Calculated properties

Task: estimate the HSE result for Pb15RhS32 in #79.
Answer: E_form -0.31 eV atom⁻¹

Q: What does r2SCAN+rVV10 give for LiPSeZn2 in #160?
A: The magnetic moment per atom is 0.00 Bohr magnetons per atom.